amorphous Al$_{2}$O$_{3}$ bearing 7.2 OH groups per square nanometer, Cl atom (bonded to Hf; accepting an H bond from O) of intact adsorbed HfCp2Cl2, adsorption density 0.90 nm⁻² | HSE06 ΔSCF on r²SCAN+rVV10 geometries (remark: not checked against measurements; one small patch, and a learned potential made the glass; the surface is metastable, as it has a lower form) | core-level Cl 2p3/2 binding-energy shift (relative to Cl bonded to Hf in gaseous HfCp2Cl2) -1.12 eV
(0001) face of bare cobalt, ordered monolayer of the alkyne C6H10 (R-C≡CH → RCC* + ½ H2, R = butyl), coverage 5.44 molecules nm⁻², 2 per surface cell | r²SCAN+rVV10 on rev-vdW-DF2 geometries (remark: this kind of calculation missed its lab check; such changes were mostly too negative) | overlayer-induced change in work function ΔW -1.45 eV
tetragonal P42/nmc Hf$_{0.5}$Zr$_{0.5}$O$_{2}$ with Y and P substituting 9.38% and 9.38% of the cations, respectively, σ = 0, single SQS configuration, Hf$_{13}$Zr$_{13}$Y$_{3}$P$_{3}$O$_{64}$ | r²SCAN+rVV10 (remark: not checked against measurements; the tetragonal cell is distorted, and is tetragonal only on average) | calculated E$_{gap}$ (counting any defect levels) 4.46 eV
amorphous hydrogenated silicon with 10 at.% hydrogen content (simulated as H$_{12}$Si$_{108}$), reaction Si-H + H2O → Si-OH + H2 of one molecule with one Si-H bond, at one 1.5 Å bond picked for a low product, with the attacked Si bonded to 1 H and 3 Si, and the leaving H to 1 Si, at the transition state | r²SCAN+rVV10 (remark: a learned potential made the glass) | atoms-in-molecules (AIM) charge on the Si undergoing attack 0.89 e | net Bader charge on the departing H -0.53 e | Bader charge on the O atom of the molecule -1.36 e | partial charge (Bader) on the transferred H 0.49 e